clean AlN(10-10) slab, surface Al atom (bonded to 3 N, and to Cl of the adsorbate; 0.1 Å below the adsorbate-free surface's top heavy atom) beside intact adsorbed SiMe3Cl, adsorbed at an areal density of 1.08/nm²; r2SCAN+rVV10 (remark: at best metastable, as a reacted form is lower); shortest Al–N bond: 1.79 Å; Al-N bond length (max): 1.86 Å; bond length between surface Al and adsorbate Cl: 2.43 Å